Simulation summary

At the r²SCAN+D3(BJ) level, NaAlP2SeS5 (P1) shows a conduction-band effective mass of 0.56 m_0.

At the PBEsol level, Cs2CaZn2Se3S (Cm) shows a calculated band-gap energy of 1.96 eV.